Calculated properties

Within r2SCAN meta-GGA, Li$_3$MnZr$_2$Se$_6$ (C2/m, No. 12) is found to have a Mn 3d electron count per atom (filled states) of 5.4, a Mn 3d-band center vs. E$_F$ (occupied states) of -3.85 eV, a Zr 4d electron count per atom (filled states) of 2.7, a Se 4p electron count per atom (filled states) of 4.9 and a Se 4p-band center vs. E$_F$ (occupied states) of -3.96 eV. Within r2SCAN meta-GGA, LiCdNp$_2$O$_8$ (C2/m, No. 12) is found to have a mean atomic volume of 13.3 Å3/atom. Within r2SCAN meta-GGA, Mg$_2$RhIn (P4/mmm, No. 123) is found to have a CIE 1976 lightness of 86, a CIE 1976 a* coordinate of 0.00, a b* of 9 and a chroma (C*$_{ab}$) of 9. Within r2SCAN+rVV10, ZrGeTe$_3$ (Pnma, No. 62) is found to have a conduction-band density-of-states effective mass of 1.9 m_0, a conduction band effective density of states N$_c$ at 300 K of 6.6e+19 per cm³, a splitting between the lowest and second-lowest conduction bands of 0.00 eV, a valence-band hole effective mass of 0.74 m_0, a m*$_{DOS}$,h of 1.3 m_0 and an effective density of states in the valence band at 300 K of 3.6e+19 per cm³.